harmonic transition-state theory on r2SCAN+rVV10//rev-vdW-DF2 run on elementary step Ru(cyclo[CCHCHCHCH])(C2H5)(CO)2(ads) → Ru(C2H5)(CO)2(ads) + cyclo[CCHCHCHCH](ads) on the Ru(0001) surface (remark: the same calculation in rev-vdW-DF2 missed its lab check on barriers) finished: 300 °C reverse rate constant per site at unit coverages, log10(k/s⁻¹) = 7.6
harmonic transition-state theory on rev-vdW-DF2 run on MoO2(C2H5)I* + H* → MoO2I* + C2H6* on Mo(110) (remark: this method missed its lab check on barriers; a bond is so stretched that an adsorbate may be little more than its pieces; only an estimate, as no saddle converged) finished: 300 °C reverse rate constant per site at unit coverages, log10(k/s⁻¹) = 7.0